Computed values

compound; case; method; remark; O 1s core-electron binding energy shift (ΔCEBE) relative to O bound to C in an isolated HCOOH molecule [eV]; initial-state contribution to the oxygen 1s chemical shift from oxygen bonded to carbon in HCOOH vapour [eV]; final-state contribution to the O 1s core-level shift relative to O bonded to C in gas-phase HCOOH [eV]
bare Si(100) p(2×2) surface with tilted dimers; "O atom (in CHO2; bonded to C, and to Si of the surface) of reacted HCOOH (split into CHO2 (on Si) and H (on Si)), at a coverage of 0.85/nm²"; r2SCAN ΔSCF on r2SCAN+rVV10 geometries; "not checked against measurements; other products may be lower"; -1.16; 1.49; -2.65